La3Sc2GaTe9 (space group P31m, No. 157) was studied in vdW-DF2 (remark: doubtful: it includes the strain energy of another functional's geometry), where its mixing energy relative to LaScTe3 and LaGaTe3 in the P3m1 structure equals 6.234 meV atom⁻¹.